DFT results

PdAl2 (Fm-3m), neutral missing Al atom, 48-site supercell, μ_Al at the Al-rich limit by DFT (PBEsol) (remark: doubtful) => formation energy 2.26 eV
TaWC (P3m1), neutral W antisite on the Ta site, 27-atom supercell, referenced to the pure elements by r2SCAN+SOC (remark: doubtful: it includes the strain energy of another functional's geometry) => formation energy 1.24 eV
TaN (tantalum nitride) (P-62m), neutral missing N atom, 36-site supercell, μ_Ta at the Ta-rich limit by rev-vdW-DF2 (remark: doubtful: it includes the strain energy of another functional's geometry) => formation energy 0.97 eV
CuPt-ordered GaAlAs2, neutral missing As atom (next to 3 Al and 1 Ga), 64-atom supercell, referenced to the pure elements by r2SCAN meta-GGA (remark: doubtful: it includes the strain energy of another functional's geometry) => formation energy 4.60 eV
Zn2GeSiN4 (Pc), neutral Si antisite on the Ge site, 32-atom supercell, referenced to the pure elements by revTPSS (remark: doubtful: it includes the strain energy of another functional's geometry) => formation energy -2.44 eV
Sc3AlN4 (P4/mmm), neutral Sc vacancy (site 2 of 2), 32-atom cell, from the pure elements by WC (remark: doubtful: it includes the strain energy of another functional's geometry) => formation energy 9.30 eV
Ba2CuO2Cl (R-3m), neutral O self-interstitial, 24-atom supercell, referenced to the pure elements by DFT (PBEsol) => formation energy -0.80 eV
CdCu3O4 (P3m1), neutral missing Cu atom (site 3 of 3), 32-atom supercell, referenced to the pure elements by DFT (PBE) => formation energy 1.62 eV